First-principles data

## diamond cubic Si [Fd-3m], Au on Si's site next to Ge on Si's site, charge 0, spin 3/2, about C3v symmetry, nucleus: Si with 3 Si at 2.34 Å and 1 Au at 2.42 Å, 2.42 Å from the atom with the most spin, mean of 3 alike
PBEsol on HSE06 geometries results
remark: the ground state is unsure; the isotropic part lacks core polarization
isotropic ²⁹Si hyperfine parameter A_iso: -26.2 MHz
silicon-29 dipolar hyperfine coupling constant (A∥ − A_iso)/2: -8.84 MHz

## 4H-carborundum [P6₃mc], S–vacancy defect pair (S_C–Va_Si), 4H polytype, charge 0, spin 1, on the hexagonal site of C and the hexagonal site of Si, about Cs symmetry, nucleus: Si with 4 C at 1.83 to 1.90 Å, 1.83 Å from the atom with the most spin, mean of 2 alike
PBEsol on HSE06 geometries results
remark: the isotropic part lacks core polarization
isotropic ²⁹Si hyperfine parameter A_iso: 9.70 MHz
silicon-29 dipolar hyperfine coupling constant (A∥ − A_iso)/2: -0.01 MHz